Calculated properties

1. Mg2AgF5 (Cmcm), O substituting for F (site 3 of 3), 1 in 30: LC-ωPBE (remark: doubtful) calculated widest gap near the Fermi level 7.152 eV
2. Cs3H2F (I4/mmm), (110) slab, slab thickness = 9.2 Å: HSE06 hybrid DFT electron affinity 0.6 eV
3. Ti5Al2C2N (R-3m): DFT (PBEsol) density of states within about 0.4 eV of the Fermi level 0.386 states/eV per atom
4. TaMo3S4Se4, N substitutional on S (NS) (site 2 of 4) in a sheet, substituted fraction x = 1/12: r2SCAN+SOC density of states within about 0.4 eV of the Fermi level 0.274 states/eV per atom
5. TaRhGe (Pnma), (010) slab, slab thickness = 3.8 Å: PET-MAD-S 1.6 (machine-learned potential) surface energy 2.1 J/m²
6. RbNa2TaSe4 (I-42m), (100) surface, 15.1 Å film: HSE06 hybrid DFT ionization energy 6.3 eV
7. U2Ru2Sn (P4/mbm): mBEEF density of states within about 0.2 eV of the Fermi level 1.496 states/eV per atom
8. ZrMnGe (I4/mmm), (001) slab, slab thickness = 13.5 Å: PET-OMat-S (machine-learned potential) surface energy 1.1 J/m²
9. Ru2IrCo (P-6m2): DFT-LDA density of states within about 0.4 eV of the Fermi level 1.086 states/eV per atom, spin polarisation near the Fermi level 0.55 %, largest spin moment on one atom 0.970 μB
10. Fe4Rh5Zn (P4/mmm), (110) slab, slab thickness = 6.3 Å: DFT (PBEsol) density of states within about 0.2 eV of the Fermi level 0.885 states/eV per atom, spin polarisation near the Fermi level -24.63 %, largest spin moment on one atom 3.236 μB
11. orthorhombic CsAgCl2, (001) slab, slab thickness = 5.5 Å: DFT-LDA electron affinity 3.0 eV
12. SrCaZnAs2 (Cmc21), (100) slab, slab thickness = 8.5 Å: HSE06 hybrid DFT mean distance to the nearest neighbour 2.666 Å, distance between the film's outermost nuclei 6.753 Å, shortest distance between two atoms 2.425 Å
13. Hf2Sb (I4/mmm): r2SCAN+SOC density of states within about 0.4 eV of the Fermi level 0.662 states/eV per atom
14. Ga6N3As2Sb (Cm), Fe substitutional on Ga (FeGa) (site 4 of 6), substituted fraction x = 1/18: r2SCAN meta-GGA density of states within about 0.4 eV of the Fermi level 0.061 states/eV per atom, spin polarisation near the Fermi level -27.75 %, net spin moment of the cell 3.757 μB, largest spin moment on one atom 3.237 μB
15. Ba4LaSn3O12 (Im-3m), Bi substitutional on Sn (BiSn), substituted fraction x = 1/6: optPBE-vdW density of states within about 0.4 eV of the Fermi level 0.537 states/eV per atom
16. GdRuSi (P4/nmm), (100) slab, slab thickness = 8.3 Å: r2SCAN meta-GGA work function 3.6 eV
17. ScHf4Rh5 (P4/mmm), (110) slab, slab thickness = 6.9 Å: DFT-LDA density of states within about 0.2 eV of the Fermi level 0.658 states/eV per atom
18. Zr5Te6 (P-3m1), Hf substitutional on Zr (HfZr) (site 4 of 4), substituted fraction x = 1/15: r2SCAN meta-GGA lattice constant a 11.81 Å, lattice constant c 7.146 Å, mean distance from the doped site to its 11 nearest neighbours 3.250 Å, change in volume per atom -0.219 %
19. ordered In1.5Ga1.5Se4 (R-3m), S substitutional on Se (SSe) (next to 2 Ga and 2 In), substituted fraction x = 1/16: r2SCAN meta-GGA lattice constant a 7.965 Å, lattice constant c 18.89 Å, mean distance from the doped site to its 4 nearest neighbours 2.588 Å, change in volume per atom -0.933 %
20. SiBiTe3 (R-3), sheet, 2 layers: r2SCAN+D3(BJ) electron effective mass 0.13 electron masses
21. K2LaReN4 (I-4): DFT (PBEsol) hole mass (harmonic mean over directions) 2.520 m_e
22. Cu2Ni2Zn4SiGe (P2/m): HSE06 hybrid DFT formation energy -0.2 eV per atom
23. RbMgAgTe2 (I-4m2): HSE06 hybrid DFT formation energy -0.9 eV per atom
24. In2Ga3PSb4 (R3m): DFT (PBEsol) elastic constant C44 22.88 GPa, Poisson's ratio (Hill average) 0.284, Vickers hardness (empirical estimate) 3.771 GPa, longitudinal speed of sound in a polycrystal 3.902 km/s, transverse speed of sound in a polycrystal 2.141 km/s, elastic Debye temperature 230.9 K
25. Ni5Ga2Sb (I4/mmm), neutral Sb-on-Ga antisite (SbGa), 32 atoms per supercell, pure elements as reference: HSE06 hybrid DFT (remark: doubtful: it includes the strain energy of another functional's geometry) formation energy 1.4 eV
26. SnAg2InBi (P3m1): r2SCAN+D3(BJ)-ATM density of states within about 0.4 eV of the Fermi level 0.359 states/eV per atom
27. CdVO3 (Pnma), (100) slab, slab thickness = 21.4 Å: HSE06 hybrid DFT largest spin moment on one atom 0.784 μB
28. Cs2OsO2F4 (C2/m), (010) surface, 12.6 Å film: vdW-DF-cx electron affinity 3.6 eV
29. Sr2CoAuN (P4/mmm), neutral Co-on-Au antisite (CoAu), 30-atom simulation cell: r2SCAN+rVV10 (remark: doubtful: the cells may be in different spin or electronic states, so their differences needn't come from the stated change) density of states within about 0.4 eV of the Fermi level 0.441 states/eV per atom
30. MoNiCu2 (P4mm): DFT (PBEsol) volume 12 Å³ per atom
31. TaTi2Sn2Se10 (P3m1), neutral Sn vacancy defect (VSn) (site 1 of 2), 45 atoms per supercell, pure elements as reference: MACE-MPA-0 (machine-learned potential) (remark: doubtful: it includes the strain energy of another functional's geometry) formation energy 3.6 eV
32. MgScRhZn (F-43m), (110) slab, slab thickness = 9.0 Å: DFT-LDA work function 3.0 eV